First-principles data

crystal; space group; system; functional; remark; result
HfPt3Pd4; Immm; (100) surface, thickness t = 9.8 Å; DFT-PBEsol; -; density of states within about 0.2 eV of the Fermi level 0.935 states/eV per atom
Fe3PtNi3; I4mm; (100) surface, thickness t = 5.1 Å; PET-OMat-S (machine-learned potential); doubtful: the cells may differ in a second way, such as a distortion that only some of them made, so their differences needn't come from the stated change; surface energy 2.20 J/m²
tavorite-type LiCoSO4F; -; manganese incorporated on the cobalt sublattice (site 1 of 2), substituted fraction x = 1/4; DFT-PBEsol; -; calculated gap between filled and empty levels 0.057 eV
In2AlGa5Sb2As6; Fmm2; -; DFT-PBEsol; -; volume 25.6 Å³ per atom
RhSbO4; P21/c; (010) surface, 6.9 Å film; r2SCAN+rVV10; -; surface energy 1.81 J/m²
Pd2CuAl; I4/mmm; (100) surface, thickness t = 6.0 Å; DFT-PBEsol; -; surface energy 1.81 J/m²
CuTi2Te4; I41/amd; In substituting for Cu, 1 in 4; DFT-HSE06; doubtful: it includes the strain energy of another functional's geometry; substitution energy -0.90 eV
SrWO4; P2/c; (010) surface, thickness t = 5.8 Å; HISS; doubtful: it includes the strain energy of another functional's geometry; surface energy 0.42 J/m²